rhombohedral Ti2Fe3OsSi2 [R3m, #160], (0001) surface, non-spin-polarized | DFT-r2SCAN (remark: may be polar) | surface energy 3.38 J/m2